Calculated properties

Q: What does optPBE-vdW give for ordered CsK0.5Rb0.5Te2Se [Cm, monoclinic]?
A: The ΔHf is -0.79 eV atom⁻¹.

Task: estimate the r2SCAN meta-GGA result for RhPt4 [I4/m, tetragonal].
Answer: ΔHf -0.01 eV atom⁻¹

Task: estimate the GGA-PBEsol result for MgZn3In4As4Se4 [R3m].
Answer: ΔHf -0.45 eV atom⁻¹

Q: What does HSE06 hybrid DFT give for LaSc2Ni [P4/mmm] (remark: doubtful: it includes the strain energy of another functional's geometry)?
A: The ΔHf is -0.19 eV atom⁻¹.

Task: estimate the r2SCAN meta-GGA result for TiRh2 [Pnma].
Answer: ΔHf -0.79 eV atom⁻¹

Task: estimate the HSE06 hybrid DFT result for La4PtPd3 [Pmm2, orthorhombic].
Answer: ΔHf -1.05 eV atom⁻¹

Task: estimate the vdW-DF-C09 result for La4SnSe3 [I4/mmm, tetragonal] (remark: doubtful: it includes the strain energy of another functional's geometry).
Answer: ΔHf -1.75 eV atom⁻¹

Q: What does r2SCAN meta-GGA give for ordered LaZn2In0.25Ga0.75 [Fmm2, orthorhombic]?
A: The ΔHf is -0.46 eV atom⁻¹.

Q: What does TPSS give for TaGe2 [P6222, hexagonal] (remark: doubtful: it includes the strain energy of another functional's geometry)?
A: The ΔHf is -0.31 eV atom⁻¹.

Q: What does SOGGA give for Lu4Se3S [Pm-3m]?
A: The ΔHf is -1.67 eV atom⁻¹.

Task: estimate the PET-OMat-S (machine-learned potential) result for Ta4Nb2V [P21/m, monoclinic].
Answer: ΔHf 0.03 eV atom⁻¹

Task: estimate the MS1 result for HfV2WN2 [P4mm, tetragonal] (remark: doubtful: it includes the strain energy of another functional's geometry).
Answer: ΔHf -0.69 eV atom⁻¹

Task: estimate the MACE-MPA-0 (machine-learned potential) result for Sc2FeSi2 [C2/m, monoclinic].
Answer: ΔHf -0.78 eV atom⁻¹

Q: What does vdW-DF-cx give for TiV3 [Cmcm, orthorhombic] (remark: doubtful: it includes the strain energy of another functional's geometry)?
A: The ΔHf is 0.06 eV atom⁻¹.

Task: estimate the PET-OMat-S (machine-learned potential) result for HfTi2Cu3Ga3 [Amm2, orthorhombic].
Answer: ΔHf -0.30 eV atom⁻¹

Task: estimate the MS1 result for ordered Sn0.5Ge0.5Te0.5S1.5 [P1, triclinic].
Answer: ΔHf -0.27 eV atom⁻¹